Relaxed structures from a DFT study of these cases:
- the C-C pair (interstitial C) in RuAl (Pm-3m); CsCl type structure, 108-site supercell
- interstitial C in RuAl (Pm-3m); CsCl type structure, 108-site supercell

They can include metastable forms, forms that only their symmetry keeps from distorting, and reference structures, such as a clean host or a free molecule. Many lattices were held, and may come from another functional. Learned potentials proposed many of the starting structures, and made any amorphous part.

A supercell with interstitial C and interstitial C (54 Al, 2 C and 54 Ru atoms), relaxed in r2SCAN:
110
Lattice="8.9484 0 8.9484 0 8.9484 8.9484 -8.9484 0 8.9484" pbc="T T T"
Al -1.473 1.537 4.039
Al 1.49 1.483 4.434
Ru -2.983 0.049 5.916
Ru 2.939 0.005 5.967
Ru 5.966 0 5.966
Ru -0.106 0.068 5.969
C -1.498 1.498 5.962
Ru -2.892 2.95 6.001
Ru -0.045 2.931 5.961
Ru 2.941 2.963 5.974
Ru -0.007 5.935 5.97
Al -4.483 1.52 7.507
Al 1.497 1.477 7.497
Al 4.464 1.48 7.455
Al -1.474 4.492 7.506
Al 1.473 4.459 7.477
Al -1.489 1.494 7.887
Ru 2.98 2.987 8.946
Ru 0.001 5.979 8.944
Ru -3.016 3.018 8.998
Ru 0.038 3.009 9.001
Al -7.446 1.469 10.42
Al -4.487 1.482 10.449
Al 4.461 1.525 10.42
Al 7.466 1.496 10.361
Al -4.494 4.477 10.446
Al -1.471 4.468 10.437
Al 1.489 4.522 10.432
Al 4.452 4.513 10.409
Al -1.489 7.443 10.42
Al 1.508 7.455 10.417
Al -1.487 1.472 10.513
Al 1.499 1.491 10.452
Ru 5.966 3.066 11.848
Ru -5.973 2.971 11.922
Ru -2.983 2.973 11.941
Ru 0.008 2.992 11.943
Ru 2.938 3.047 11.889
Ru -2.95 5.916 11.896
Ru 0.005 5.965 11.928
Ru 2.973 5.985 11.935
Ru 0.004 8.909 11.888
Ru 2.98 8.942 11.93
Ru 3.028 0.005 11.983
C 4.481 0.003 13.416
Al -4.487 1.487 13.433
Al -1.479 1.481 13.427
Al 1.493 1.531 13.431
Al 4.456 1.927 13.377
Al -4.479 4.401 13.442
Al -7.465 4.462 13.423
Al -1.479 4.465 13.432
Al 1.48 4.494 13.445
Al 7.47 4.494 13.389
Al 4.465 4.553 13.418
Al -4.477 7.027 13.42
Al -1.482 7.407 13.394
Al 1.486 7.461 13.422
Al 4.471 7.459 13.445
Ru -5.859 8.945 14.846
Ru -2.975 2.965 14.922
Ru 0.003 2.984 14.92
Ru 5.98 5.942 14.922
Ru -0.004 6.002 14.921
Ru 2.975 5.981 14.923
Ru 2.979 3.026 14.954
Ru -6 5.919 14.951
Ru -2.943 5.939 14.952
Al -1.488 1.469 16.404
Al 1.497 1.492 16.401
Al -4.476 4.456 16.398
Al -1.472 4.463 16.417
Al 1.475 4.497 16.407
Al 4.472 4.494 16.419
Al -4.469 7.419 16.413
Al -1.496 7.45 16.443
Al -7.461 7.452 16.393
Al 1.496 7.469 16.411
Al 4.475 7.466 16.392
Al 7.457 7.471 16.396
Ru -2.987 2.986 17.88
Ru 0.01 2.979 17.878
Ru 2.977 2.986 17.897
Ru -5.969 5.969 17.882
Ru -2.983 5.963 17.899
Ru 0.003 5.981 17.893
Ru 2.982 5.97 17.883
Ru 5.966 5.968 17.894
Ru -8.94 8.939 17.881
Ru -5.961 8.941 17.86
Ru -3.023 8.911 17.923
Ru 0.035 8.911 17.944
Ru 2.99 8.944 17.927
Ru 5.951 8.94 17.921
Al -1.469 4.505 19.35
Al 1.494 4.482 19.341
Al -4.493 7.445 19.399
Al 1.51 7.437 19.404
Al 4.456 7.408 19.37
Al -1.489 7.464 19.406
Ru 0.045 3.025 20.815
Ru 2.945 5.913 20.854
Ru -2.978 5.983 20.876
Ru 0.003 5.968 20.876
Ru -2.991 8.94 20.898
Ru 0.042 8.94 20.9
Ru 5.875 8.913 20.913
Al 1.486 7.417 22.386
Al -1.481 7.459 22.382
Ru 0.044 8.947 23.857

A supercell with interstitial C and interstitial C (54 Al, 2 C and 54 Ru atoms), relaxed in r2SCAN:
110
Lattice="8.9484 0 8.9484 0 8.9484 8.9484 -8.9484 0 8.9484" pbc="T T T"
Ru -0.036 2.932 3.015
C -4.446 0.006 4.502
Al -1.504 1.511 4.496
Al 1.481 1.464 4.487
Ru 2.987 -0.001 5.968
Ru -2.949 3.044 5.999
Ru -0.004 2.984 5.97
Ru 2.979 2.966 5.977
Al -4.453 1.511 7.444
Al -1.506 1.515 7.443
Al 1.488 1.489 7.446
Al 4.496 1.499 7.446
Al -1.476 4.512 7.472
Al 1.47 4.467 7.468
Ru -0.037 0.048 8.912
Ru 3.023 0.054 8.944
Ru -5.933 2.932 8.913
Ru -2.978 2.984 8.944
Ru -0.01 2.989 8.938
Ru 2.987 3 8.937
Ru -0.003 5.981 8.945
Ru 2.979 5.966 8.946
Ru -0.008 8.931 8.94
Al -7.458 1.4 10.439
Al -4.462 1.464 10.429
Al -1.502 1.489 10.436
Al 4.486 1.544 10.434
Al 7.448 1.475 10.439
Al 1.481 1.568 10.429
Al -4.469 4.422 10.428
Al -1.48 4.467 10.418
Al 1.467 4.497 10.416
Al 4.485 4.502 10.427
Al -1.498 7.446 10.438
Al 1.49 7.475 10.439
Ru -2.981 -0.001 11.935
Ru -2.972 2.966 11.927
Ru -0.011 3 11.935
Ru 6.001 3.034 11.899
Ru 2.949 3.055 11.897
Ru -2.978 5.912 11.891
Ru -0.002 5.966 11.927
Ru 2.974 5.981 11.922
Ru -0.045 8.932 11.944
Ru 2.992 8.933 11.94
Ru -0.004 0.054 11.972
Ru 3.058 0.06 12.007
Ru -5.932 2.911 11.965
Ru -3.043 8.944 12.001
Al -4.45 1.469 13.447
Al -1.503 1.499 13.444
Al 1.486 1.544 13.435
Al 4.474 1.933 13.422
Al -7.469 4.422 13.428
Al -4.464 4.398 13.433
Al -1.481 4.476 13.426
Al 1.479 4.502 13.433
Al 7.466 4.49 13.424
Al 4.475 4.566 13.423
Al -4.475 7.033 13.422
Al -1.484 7.4 13.425
Al 4.475 7.439 13.424
Al 1.484 7.457 13.431
Ru -2.972 2.976 14.924
Ru -0.005 2.982 14.918
Ru 2.95 3.034 14.95
Ru -6.006 5.912 14.918
Ru 5.974 5.983 14.922
Ru -5.896 8.944 14.854
Ru -3.032 8.939 14.865
Ru -0.039 8.946 14.908
Ru 5.969 8.933 14.917
Ru -2.946 5.918 14.951
Ru 0.006 5.968 14.953
Ru 2.97 5.982 14.959
Al -1.507 1.453 16.39
Al 1.49 1.475 16.396
Al -4.47 4.476 16.416
Al -1.477 4.451 16.42
Al 1.47 4.455 16.418
Al 4.475 4.49 16.414
Al -7.459 7.446 16.399
Al -4.472 7.4 16.412
Al -1.491 7.457 16.405
Al 1.489 7.514 16.398
Al 4.476 7.468 16.412
Al 7.457 7.457 16.405
Ru -0.033 2.922 17.863
Ru -2.979 2.982 17.892
Ru -2.944 5.968 17.902
Ru 0.049 5.975 17.946
Ru 5.935 5.967 17.9
Ru -5.953 8.932 17.852
Ru -2.988 8.946 17.858
Ru 5.962 8.947 17.927
Ru 2.913 5.97 17.957
Al 1.492 4.032 19.389
Al -1.479 4.455 19.367
C 1.464 5.959 19.36
Al -4.466 7.457 19.38
Al -1.498 7.514 19.386
Al 4.481 7.457 19.381
Al 1.492 7.881 19.389
Ru 2.907 5.905 20.804
Ru 0.06 5.97 20.81
Ru -2.938 5.982 20.867
Al -1.485 7.468 22.373
Al 1.485 7.457 22.378
Ru 0.003 5.967 23.832
Ru 0.031 8.947 23.859
